First-principles data

DFT-r2SCAN predicts that Se dopant at the coincident-lattice interphase boundary between Cu(111) and body-centred cubic Ta(110) (preferred site, one solute per 0.78 nm², interface cell of 14:10 surface cells, relative rotation 10.2°, strain applied to Ta 3.1% and -2.7%) (remark: an idealized interface, with no sites tried inside the Ta) has a shortest Se-Cu distance from the solute of 2.40 Å, a shortest Se-Ta distance from the solute of 2.52 Å, a Bader charge of the Se solute of -0.83 e and a Voronoi volume of the Se solute of 14.4 Å³.
DFT-r2SCAN gives W on Ga's site in Ga3AlP4 in P-43m (an ordered alloy) a Bader charge of the W atom (defect charge +1) of 1.17 e, a Bader charge of the W atom (defect charge 0) of 1.03 e and a Bader charge of the W atom (defect charge -1) of 0.89 e.
HSE06-D3(BJ)//r2SCAN+rVV10 with a ωB97M-V cluster correction predicts that the etch step (*O)SiF3 + Cl2(g) → *OCl + SiClF3(g) (Cl2 breaking the last Si-O back bond; once the site has reacted with 3 HF) on α-quartz SiO2(0001) (bare, siloxane-bridged surface, no silanols) (periodic slab with a lateral area of 1.44 nm²) (remark: r2SCAN+rVV10 missed its lab check on barriers; a lower path may exist) has an activation barrier (from the adsorbed state) of 3.41 eV, a transition-state energy (relative to the separated reactants) of 3.17 eV, a reverse barrier (from the adsorbed products) of 2.02 eV and an overall barrier (largest rise from any state to a later one, desorption included) of 3.41 eV.
detailed balance with unit sticking on RPBE//rev-vdW-DF2 predicts that Al(CH3)2F adsorbed on the Al-terminated Ni2Al3(10-11) surface (remark: the same calculation in rev-vdW-DF2 missed its lab check on binding energies) has a log10 of the desorption rate constant in s⁻¹ (200 °C) of 5.9, a log10 of the desorption rate constant in s⁻¹ (300 °C) of 7.8 and a log10 of the desorption rate constant in s⁻¹ (400 °C) of 9.1.